First-principles data

optB88-vdW run on Zr3SSe5 in P3m1, Nb substituting for Zr (site 1 of 3), 1 in 12 (remark: doubtful: it includes the strain energy of another functional's geometry) finished: substitution energy = 2.26 eV
DFT-r2SCAN run on Ta₄CN₃ in P6̄m2, hexagonal, (112̄0) facet, 7.4 Å slab finished: density of states within about 0.2 eV of the Fermi level = 0.468 states/eV per atom
DFT-PBEsol run on Ru finished: lattice constant a = 2.690 Å, lattice constant c = 4.251 Å; vs experiment: a = 2.704, c = 4.282 Å (hcp, 298 K)
PET-MAD-S 1.6 (machine-learned potential) run on Sc₄AuZn₃ in P4/mmm, tetragonal, Mg_Zn center (site 3 of 3), 1/12 substitution finished: substitution energy = 0.83 eV
DFT-PBEsol run on GaAl₆As₇ in I4̄m2, tetragonal, neutral Liᵢ center, 28 atoms/cell finished: calculated widest gap near the Fermi level = 1.250 eV, calculated gap between filled and empty levels = 0.000 eV
DFT (LDA) run on RuIrCo in I4mm, tetragonal, Au_Ru center, 1/9 substitution finished: density of states within about 0.4 eV of the Fermi level = 1.353 states/eV per atom, spin polarisation near the Fermi level = -1.88 %, net spin moment of the cell = 7.394 μB, largest spin moment on one atom = 0.827 μB
DFT-r2SCAN run on Co6GaAl5 in Cmmm finished: lattice constant a = 3.998 Å, lattice constant b = 11.99 Å, lattice constant c = 5.652 Å, density = 6.842 g/cm³, mean distance to the nearest neighbour = 2.443 Å, shortest distance between two atoms = 2.439 Å
DFT-PBEsol run on ordered MgS₀.₂Te₀.₈ in I4̄m2, tetragonal finished: volume = 30.8 Å³/atom
DFT-PBEsol run on MoCoNi₂ in Cmcm, orthorhombic, (001) facet, 6.2 Å slab finished: work function = 5.16 eV
DFT (LDA) run on MgZrAl in P6̄2m, hexagonal, (101̄0) facet, 13.6 Å slab finished: density of states within about 0.2 eV of the Fermi level = 0.834 states/eV per atom
DFT-r2SCAN run on FeCo₅Ga₄ in P4/mmm, tetragonal (remark: doubtful; without LO-TO splitting) finished: highest zone-center phonon frequency = 303 cm-1
DFT-r2SCAN run on LaVO₄ in I4₁/a, tetragonal, (001) facet, 11.9 Å slab finished: electron affinity = 3.72 eV